revPBE predicts that Ti2AgIn in P4mm, tetragonal has a density of states within about 0.2 eV of the Fermi energy of 0.984 states/eV per atom and a ⟨vF⟩ of 2.594 10⁵ m/s.
revPBE gives KTl2Bi in Fm-3m, cubic (remark: doubtful) a density of states within about 0.2 eV of the Fermi energy of 0.133 states/eV per atom.
PBE predicts that the (110) facet of CoPtAuCu in Pmm2, orthorhombic (4.4 Å film) has a density of states within about 0.2 eV of the Fermi energy of 0.945 states/eV per atom, a spin polarization near EF of -64.75 % and a maximum site-projected spin moment of 2.034 μB.
PBE+D3 predicts that the (11-20) facet of CuBi in P63/mmc, hexagonal (6.5 Å film) has a density of states within about 0.2 eV of the Fermi energy of 0.557 states/eV per atom.
PBEsol gives the (11-20) facet of GaBSb2 in P3m1, trigonal (6.0 Å film) (remark: doubtful) a density of states within about 0.2 eV of the Fermi energy of 0.199 states/eV per atom.
PBE gives the (001) surface of TiCoSi in Pnma (3.4 Å film) a density of states within about 0.2 eV of the Fermi energy of 1.155 states/eV per atom.
PBE+D3(BJ) gives Mo2VS4Se2 in Cm, monoclinic a density of states within about 0.2 eV of the Fermi energy of 0.400 states/eV per atom.
LDA predicts that the (010) facet of Pd2Pt4Ge3 in Amm2, orthorhombic (5.8 Å film) has a density of states within about 0.2 eV of the Fermi energy of 0.501 states/eV per atom.
LDA (VWN) predicts that Pd in Fm-3m has a density of states within about 0.2 eV of the Fermi energy of 2.127 states/eV per atom and a ⟨vF⟩ of 2.981 10⁵ m/s.
PBE gives LiCu2Cd in P63/mmc, hexagonal a density of states within about 0.2 eV of the Fermi energy of 0.304 states/eV per atom.
PBE predicts that the (11-20) surface of TiS in P-6m2 (9.8 Å film) has a density of states within about 0.2 eV of the Fermi energy of 0.819 states/eV per atom.
PBEsol predicts that the (100) facet of ordered TiGe0.5Si1.5 in C2, monoclinic (6.3 Å film) has a density of states within about 0.2 eV of the Fermi energy of 0.648 states/eV per atom.